DFT results

formula, space group, system, functional, overall reaction energy per atom removed [eV]
bulk AlF3, R-3c, etch reaction AlF3(s) + Hacac(g) → AlF2(acac)(g) + HF(g), r2SCAN+rVV10, 2.24